* Cl substituting for Si at the coincidence interface of tetragonal WSi₂(110) with Ti-terminated TiN(111), one solute atom per 0.71 nm², with TiN strained 1.2% and 0.4% to fit a 4:9 surface-cell match at 0.2° rotation: r²SCAN (remark: not checked against measurements; an idealized interface, with no sites tried inside the TiN; the conductor would break within itself first) free-surface segregation energy from a substitutional site in bulk WSi2 (negative if bound) (solute on the WSi2 fracture surface) -5.55 eV
* B substituting for Si at the coincidence interface of tetragonal WSi2(110) with Ta-terminated WC-type TaN(0001), one solute atom per 0.71 nm², matched at 4:9 surface cells, rotated by 0.2°, TaN strained by 3.1% and 2.3%: r²SCAN (remark: not checked against measurements; an idealized interface, with no sites tried inside the TaN; the host has moments that may be an artifact; the conductor would break within itself first) free-surface segregation energy from a substitutional site in bulk WSi2 (negative if bound) (solute on the WSi2 fracture surface) -0.05 eV